Simulation summary

- Pb4SnTe5 (I4/mmm, tetragonal): PBEsol volume 33.0 Å³ per atom
- Sr3LaAg2Zn2 (Cm): BEEF-vdW volume 31.7 Å³ per atom